DFT results

According to hybrid DFT (HSE06), Zn5CdS6 [R3, no. 146] has a cell volume per atom of 21 Å3/atom. According to r2SCAN+rVV10, Y2RePt3Si4 [P-4m2] has a cell volume per atom of 17 Å3/atom. At the rVV10 level, C6H7N3O3 [P21/c, no. 14] ((001)-plane biaxial strain: +1.6%) shows a direction-averaged hole mass mh (harmonic mean) of 5.138 m_e, an elastic strain energy of 0.452 meV atom⁻¹ and a mean in-plane normal stress in the tension-positive convention of 0.517 GPa. According to DFT (r2SCAN), Zn3MnSr [Pm-3m, no. 221] (remark: not the ground state) has a density of states within about 0.4 eV of the Fermi energy of 0.760 states/eV per atom, a G_VRH of 13.40 GPa, a Young's modulus E in the Hill approximation of 36.32 GPa, a maximum local spin moment of 3.540 Bohr magnetons and a Poisson's ratio (Voigt–Reuss–Hill average) of 0.355. According to DFT (r2SCAN), Ni5V [F-43m, no. 216] has a density of states within about 0.2 eV of the Fermi energy of 0.768 states/eV per atom. According to SCAN, FeCdSn5 [Ama2] has a density of states within about 0.4 eV of the Fermi energy of 0.536 states/eV per atom. According to hybrid DFT (HSE06), V2MoSe6 [P-6m2] (-1% uniaxial strain along [11-20]) has a maximum local spin moment of 1.269 Bohr magnetons. At the hybrid DFT (HSE06) level, ZnCd2Mg2Se5 [R3m, no. 160] shows a computed direct gap Eg,dir of 1.432 eV. According to DFT-PBEsol, Hf4MgN2O [P-6m2] has a heat of formation of -1.6 eV per atom. At the DFT-PBEsol level, Ag2PbGeO4 [I222, no. 23] (under an applied pressure of 12 GPa) shows a cell volume per atom of 13 Å3/atom. At the DFT-PBEsol level, SrAsH [R3m, no. 160] ((0001)-plane biaxial strain: +0.75%) shows a strong-absorption edge at α = 10 × 10⁴ cm⁻¹ of 1.692 eV, a power reflection coefficient at 589 nm of 33.72 %, an index of refraction at 589 nm of 3.496, an extinction coefficient at 589 nm of 0.941, an index of refraction at 193 nm of 1.696 and an extinction coefficient at 193 nm of 1.927. At the hybrid DFT (HSE06) level, CaNa2Br4 [I4/mmm, no. 139] shows a computed direct gap Eg,dir of 4.477 eV and a direction-averaged hole mass mh (harmonic mean) of 1.623 m_e. According to DFT-PBEsol, Pt7Nb2 [C2/m, no. 12] (remark: doubtful: it relaxed to a cell whose proportions differ from the given one's by over 8%) has a heat of formation of -0.3 eV per atom. At the DFT (r2SCAN) level, CrMn7 [I4/mmm, no. 139] (remark: doubtful) shows a bulk elastic modulus of 122 GPa. At the DFT (r2SCAN) level, Ga6InP3As4 [R3m, no. 160] ((0001)-plane biaxial strain: +2%) shows a strain perpendicular to the (0001) plane of -0.842 %. According to hybrid DFT (HSE06), Mg2CdHf [P4/mmm, no. 123] has a lowest optical phonon frequency at Γ (imaginary shown as negative) of 106.7 cm⁻¹.